Compound  Symmetry  System  Theory  Remark  Formation energy for EF in the middle of the band gap [eV]
Cs1 Se3 Tm1 Zn1  Cmcm, #63  cesium vacancy, at the defect's most favorable μ limit  r2SCAN+rVV10 with HSE06 band edges  further charges may be stable  0.02